formula & space group & functional & result \\
\hline
Na2CeTbSe4 & #10 & r2SCAN+rVV10 & site moments without the 4f moments of Tb (Ce) 1.01 μB \\
GdTb(PO4)2 & I-4m2 & r2SCAN & site moments without the 4f moments of Tb (Gd) 6.88 μB \\